Computed values

unpassivated germanium (100) in the p(2×2) tilted-dimer structure, surface Ge atom (bonded to 3 Ge, and to O of the adsorbate; 3.2 Å below the adsorbate-free surface's top heavy atom) beside reacted O3 (split into O (on Ge) and O2 (on Ge)), coverage 0.78 per nm²
functional: r2SCAN+rVV10
remark: other products may be lower
shortest Ge-Ge bond distance: 2.43 Å
upper end of the Ge–Ge bond-length range: 2.50 Å
interatomic distance of the Ge-O bond (substrate to adsorbate): 1.90 Å